AlCMnV in P-6m2 by DFT-PBEsol => D(E) averaged from about 0.4 eV below to about 0.4 eV above E_F 0.741 states/eV per atom, electron spin polarization in an energy window around E_F 4.02 %, max. atomic spin moment m_s 1.182 μ_B
F5O7V6 in Amm2 by DFT-PBE => D(E) averaged from about 0.4 eV below to about 0.4 eV above E_F 0.493 states/eV per atom, electron spin polarization in an energy window around E_F 99.41 %, max. atomic spin moment m_s 2.026 μ_B
CsHg2 in Fd-3m, Sn substituting for Hg, 6.25% Sn by DFT-PBEsol (remark: doubtful) => D(E) averaged from about 0.4 eV below to about 0.4 eV above E_F 0.556 states/eV per atom
C15 CaPt2 in Fd-3m, indium at the platinum position, 1/16 substitution by AM05 => D(E) averaged from about 0.4 eV below to about 0.4 eV above E_F 0.534 states/eV per atom
AsCa3Hg3P2 in P-62m by DFT-PBE => D(E) averaged from about 0.4 eV below to about 0.4 eV above E_F 0.395 states/eV per atom
thallium (Tl) in Cmcm by DFT (LDA) => D(E) averaged from about 0.4 eV below to about 0.4 eV above E_F 0.430 states/eV per atom, ħω_p (directional average) 7.835 eV, ρ × λ (directional average) 10.73 10⁻¹⁶ Ω m²
chromium monosilicide (CrSi) in P213, neutral chromium vacancy defect, 32 atoms/cell by DFT-PBEsol => D(E) averaged from about 0.4 eV below to about 0.4 eV above E_F 0.903 states/eV per atom
Mo2NbTa2W in Cmm2 by r²SCAN+D3(BJ)-ATM => D(E) averaged from about 0.4 eV below to about 0.4 eV above E_F 0.674 states/eV per atom
MoS10Ta4 in Cm by DFT-r2SCAN => D(E) averaged from about 0.4 eV below to about 0.4 eV above E_F 0.436 states/eV per atom
N5TiZr4 in R-3m, sulfur at the nitrogen position (site 2 of 3), doped with 6.67% sulfur by DFT-PBEsol => D(E) averaged from about 0.4 eV below to about 0.4 eV above E_F 0.362 states/eV per atom
Al2Si2Sr in P-3m1, neutral strontium self-interstitial, 30 atoms/cell by DFT-PBEsol => D(E) averaged from about 0.4 eV below to about 0.4 eV above E_F 0.201 states/eV per atom
B2 CaHg by DFT-r2SCAN => D(E) averaged from about 0.4 eV below to about 0.4 eV above E_F 0.562 states/eV per atom
yttrium hexaboride (YB6) in Pm-3m, calcium at the yttrium position, 1/4 substitution by DFT-r2SCAN => D(E) averaged from about 0.4 eV below to about 0.4 eV above E_F 0.106 states/eV per atom
NbS4Sn in P-3m1 by DFT-r2SCAN => D(E) averaged from about 0.4 eV below to about 0.4 eV above E_F 0.313 states/eV per atom
CdPbTe2 in R-3m, neutral cadmium on the tellurium site, 28 atoms/cell by DFT-r2SCAN => D(E) averaged from about 0.4 eV below to about 0.4 eV above E_F 0.226 states/eV per atom
Ag in C2/m by revTPSS => D(E) averaged from about 0.4 eV below to about 0.4 eV above E_F 0.274 states/eV per atom